Calculations on a freestanding 2.2-nm-thick (0001)-oriented thin film of NbSi₂ (niobium disilicide) (P6₂22, No. 180) (10-monolayer film, J ∥ [112̄0], 300 K) with DFT-r2SCAN (remark: not checked against measurements) yield a ballistic conductance per width of 10.1 G₀/nm, a ballistic conductance per cross-sectional area of 0.356 ×10¹⁵ S/m², a ratio to the bulk's ballistic conductance per area of 0.994 and a ratio to the bulk's conductivity (at the same constant relaxation time) of 0.675. With harmonic transition-state theory on r²SCAN+rVV10//rev-vdW-DF2, we obtain for the reaction Hf(CH3O)(MeCp)(CH3)* → Hf(CH3O)(CH3)* + (MeCp)* on Si-terminated HfSi(210) (axes b < c < a) (remark: the same calculation in rev-vdW-DF2 missed its lab check on barriers; the barrier may be too low, as DFT didn't follow the whole path; a much lower path may exist) a log10 of the forward rate constant in s⁻¹ (200 °C) of -9.0, a log10 of the forward rate constant in s⁻¹ (300 °C) of -5.1, a log10 of the forward rate constant in s⁻¹ (400 °C) of -2.3 and a log10 of the backward rate constant in s⁻¹ (300 °C, per site at unit coverages) of 5.2. Calculations on Hf on Al's site next to interstitial O in α-Al2O3 (R-3c) (charge 0, spin 1/2, about C1 symmetry, nucleus: Al with 6 O at 1.84 to 2.00 Å, 1.84 Å from the atom with the most spin) with PBEsol on HSE06 geometries (remark: this charge is never the stable one) yield a quadrupole coupling eQVzz/h of ²⁷Al of 4.20 MHz and a net spin on the atom (in its Voronoi cell) of -0.004 electrons. With HSE06 + transition-state theory with a kT/h prefactor, we obtain for an O vacancy near the SiO₂/Si₀.₇₅Ge₀.₂₅(001) interface, Si₀.₇₅Ge₀.₂₅ coherently strained to Si (2.0 Å into the amorphous SiO2 from interface 1, total charge 0, reaction: Si-Si + HCl → Si-Cl + H-Si) (remark: one path at one site in one model; may include a change elsewhere in the stack; not checked against measurements) a log10 of the zero-point-corrected forward rate per second (at 125 °C) of 0.6, a log10 of the zero-point-corrected forward rate per second (at 400 °C) of 5.8, a log10 of the zero-point-corrected reverse rate per second (at 125 °C) of -16.3 and a log10 of the zero-point-corrected reverse rate per second (at 400 °C) of -4.2. With PBEsol on r²SCAN geometries, we obtain for Y-for-Ta substitution in amorphous Ta₅₀N₃₂O₁₈ (mean value over the sites sampled) (remark: not checked against measurements; a learned potential made the glass) a substitution energy (against bulk Y and bulk Ta) of -0.26 eV. With G0W0@ωB97X-D3(BJ)//ωB97X-D3(BJ), we obtain for gaseous Nb(OH)2 (name: dihydroxoniobium) (remark: not checked against measurements) a binding energy of occupied level 7 (counted from the highest, with levels of like energy grouped) of 29.5 eV, a binding energy of occupied level 8 (counted from the highest, with levels of like energy grouped) of 30.2 eV and a binding energy of occupied level 9 (counted from the highest, with levels of like energy grouped) of 38.8 eV. Calculations on interstitial H next to interstitial O in monoclinic HfO2 (P21/c) (net spin 1 μB at charge 0 and 0 μB at charge -1) with r²SCAN + one-dimensional multiphonon theory with HSE06 coupling (remark: one charge is never the lowest (negative U); such values missed their lab check badly, and real capture can be far faster) yield a direct multiphonon capture cross-section at 300 K (electron capture at charge 0) of 4.2e-23 cm². Calculations on an O atom (of a hydroxyl; neighbours Zn at 2.02 Å (which has 4 O), In at 2.19 Å (6 O), In at 2.25 Å (6 O); H at 1.017 Å; 1.02 Å from the defect) at interstitial H (charge +1; as a hydroxyl; nearest metals Ga at 2.5 Å, In at 2.6 Å, Zn at 2.7 Å, In at 2.8 Å and Ga at 2.8 Å) in amorphous In-Ga-Zn oxide (In:Ga:Zn = 2:3:1) (1 eV broadening, energy scale calibrated to ZnO's measured peak) with r²SCAN with half a core hole (remark: such values missed their lab check; a learned potential made the glass) yield an onset of the O K-edge absorption (where the cross-section reaches 0.25 Mb) of 533.09 eV, a centroid of the O K-edge absorption (over 528 to 548 eV) of 540.40 eV, a peak energy of the O K-edge absorption (1st of 3 peaks) of 534.6 eV, a peak energy of the O K-edge absorption (2nd of 3 peaks) of 540.2 eV and a peak energy of the O K-edge absorption (3rd of 3 peaks) of 542.0 eV.